DFT results

PBE+rVV10L predicts that a Mo-for-Sn substitution (MoSn) in tetragonal HfSnS4 in I-4, No. 82 (1 out of 5) has a total spin moment per cell of 2.002 Bohr magnetons and a largest local magnetic moment (spin contribution) of 1.384 Bohr magnetons.